Computed values

rubidium hexafluorohafnate(IV) (space group P-3m1, No. 164) was studied in r2SCAN, where its formation energy from the elements equals -3.70 eV atom⁻¹.
InH3Br6 (space group R-3) was studied in r2SCAN+rVV10, where its formation energy from the elements equals -0.51 eV atom⁻¹.
Within r2SCAN, Rh4Zn (space group I4/m) is found to have a formation energy from the elements of -0.15 eV atom⁻¹.
LaEuPd2As2 (space group P-3m1, No. 164) was studied in r2SCAN, where its formation energy from the elements equals -1.29 eV atom⁻¹.
Tl7SbH12 (space group Pm) was studied in r2SCAN, where its formation energy from the elements equals 0.05 eV atom⁻¹.
Within r2SCAN, BaAg4In6 (space group P-6m2, No. 187) is found to have a formation energy from the elements of -0.24 eV atom⁻¹.
Within r2SCAN+U, potassium nickel phosphate (space group Pna2_1, No. 33) is found to have a formation energy from the elements of -2.20 eV atom⁻¹.
Within r2SCAN, Ti2TaRu (space group P4/mmm, No. 123) is found to have a formation energy from the elements of -0.39 eV atom⁻¹.
Within r2SCAN, SrAg(HF2)F4 (space group P-1, No. 2) is found to have a formation energy from the elements of -2.33 eV atom⁻¹.
Within r2SCAN, Fe2HfSi (space group Cmcm, No. 63) is found to have a formation energy from the elements of -0.41 eV atom⁻¹.
Within r2SCAN, NaNiMnSe3 (space group P21/m) is found to have a formation energy from the elements of -0.74 eV atom⁻¹.
KPbCo2Br8 (space group R-3, No. 148) was studied in r2SCAN+U+rVV10, where its formation energy from the elements equals -0.84 eV atom⁻¹.
MnV2Te4 (space group Fd-3m) was studied in r2SCAN+rVV10, where its formation energy from the elements equals -0.51 eV atom⁻¹.
CoIr6Pt (space group C2/m, No. 12) was studied in r2SCAN, where its formation energy from the elements equals 0.03 eV atom⁻¹.
Within r2SCAN+rVV10, La4SbPTe2 (space group P2/m, No. 10) is found to have a formation energy from the elements of -1.80 eV atom⁻¹.
SbClF10 (space group Pbcm, No. 57) was studied in r2SCAN+rVV10, where its formation energy from the elements equals -1.60 eV atom⁻¹.
Within r2SCAN, Sc6Pd2In (space group Immm, No. 71) is found to have a formation energy from the elements of -0.56 eV atom⁻¹.
Within r2SCAN+rVV10, FrYMnTe3 (space group Cmcm, No. 63) is found to have a formation energy from the elements of -1.32 eV atom⁻¹.
Li2PbPuBr8 (space group P-1, No. 2) was studied in r2SCAN+rVV10, where its formation energy from the elements equals -1.47 eV atom⁻¹.
Sr5Zn2Al (space group I4/mcm) was studied in r2SCAN, where its formation energy from the elements equals -0.15 eV atom⁻¹.
C15H8N2OS (space group P2_1, No. 4) was studied in r2SCAN+rVV10, where its formation energy from the elements equals 0.03 eV atom⁻¹.
Within r2SCAN, Au3In2Sb2 (space group C2/m, No. 12) is found to have a formation energy from the elements of -0.17 eV atom⁻¹.
Within r2SCAN+rVV10, C18H20CoN4O6 (space group P-1, No. 2) is found to have a formation energy from the elements of -0.35 eV atom⁻¹.
CuAu4Al (space group Cmmm, No. 65) was studied in r2SCAN, where its formation energy from the elements equals -0.13 eV atom⁻¹.
Na3YTi2Te6 (space group C2/m, No. 12) was studied in r2SCAN+rVV10, where its formation energy from the elements equals -1.15 eV atom⁻¹.
Within r2SCAN, La3Sc2Ag3 (space group Immm, No. 71) is found to have a formation energy from the elements of -0.16 eV atom⁻¹.
Y4PBr6 (space group Pbam, No. 55) was studied in r2SCAN+rVV10, where its formation energy from the elements equals -1.98 eV atom⁻¹.
Within r2SCAN, Sc2NiSe (space group Cmcm, No. 63) is found to have a formation energy from the elements of -1.12 eV atom⁻¹.
Cs2TiTeS2 (space group Cmcm, No. 63) was studied in r2SCAN+rVV10, where its formation energy from the elements equals -1.54 eV atom⁻¹.
NH4ScF4 (space group Pnma, No. 62) was studied in r2SCAN+rVV10, where its formation energy from the elements equals -2.31 eV atom⁻¹. Measurements on NH4ScF4 (phase not stated) find a formation enthalpy of -2163 kJ/mol (298 K).
Within r2SCAN, GaTiSbO6 (space group P4_2nm, No. 102) is found to have a formation energy from the elements of -2.29 eV atom⁻¹.
Within r2SCAN+rVV10, C6H7NO3 (space group P21/m) is found to have a formation energy from the elements of -0.30 eV atom⁻¹.